First-principles data

When (CH3)2NNH2 adsorbed on Ir(111) is calculated with RPBE//rev-vdW-DF2 (remark: the same calculation in rev-vdW-DF2 missed its lab check), the chemisorption or physisorption energy (negative if bound) is -0.47 eV and the energy of formation from CH4(g), NH3(g) and H2(g) is 3.44 eV.
We ran rev-vdW-DF2//r2SCAN+rVV10 on SiHCl3 adsorbate on dimerized Si0.5Ge0.5(100), 2×1 reconstruction, every dimer atom carrying exactly one H (coverage 0.82 per nm², intact) (remark: not checked against measurements; one random arrangement of the alloy) and found that its E_slab+ads − E_slab − E_ads,free is -0.31 eV.
When HfCl4 on θ = 0.25 ML O (fcc hollows, 2×2) on Pt(111) (coverage 0.94 per nm², intact) is calculated with rev-vdW-DF2 (remark: not checked against measurements; a bond of the surface opens), the E_slab+ads − E_slab − E_ads,free is -1.69 eV.
We ran optB88-vdW//rev-vdW-DF2 on c-C(CH2)CHCHCHCH/Rh(111) (remark: the same calculation in rev-vdW-DF2 missed its lab check) and found that its chemisorption or physisorption energy (negative if bound) is -3.53 eV and its energy of formation from CH4(g) and H2(g) is 4.24 eV.
When Si2H6 coadsorbed with a pre-existing N(CH3)2 adlayer (3.7 per nm²) on Si-terminated C54-TiSi2(111) (1.36 nm² cell) is calculated with RPBE//rev-vdW-DF2 (remark: the same calculation in rev-vdW-DF2 missed its lab check on clean surfaces; an adsorbed state may be short-lived; it may split as it lands), the chemisorption or physisorption energy (negative if bound) is 0.19 eV.
When Al(CH3CH(CH3)O)(CH3)2 adsorbed on Al-terminated γ-TiAl(110) is calculated with r2SCAN+rVV10//rev-vdW-DF2 (remark: the same calculation in rev-vdW-DF2 missed its lab check; the slab's lower magnetic state isn't used), the chemisorption or physisorption energy (negative if bound) is -2.16 eV and the energy of formation from Al(s), CH4(g), H2O(g) and H2(g) is 0.82 eV.
We ran rev-vdW-DF2 on MoF5 adsorbed on Si-terminated tetragonal MoSi2(112) precovered with 7.3 H per nm² (1.24 nm² cell) (remark: this method missed its lab check on clean surfaces; the surface itself rearranges; the layer rearranges into a higher form than its reference, and a lower one may exist) and found that its chemisorption or physisorption energy (negative if bound) is -2.31 eV and its change in adsorbate binding energy from the clean surface (positive = weakened, negative = strengthened) is 0.44 eV.
We ran rev-vdW-DF2 on SiHMe3 adsorbed on W(110), with half a layer of O in threefold hollows (2×1) (coverage 0.88 per nm², intact) (remark: not checked against measurements) and found that its E_slab+ads − E_slab − E_ads,free is -0.79 eV.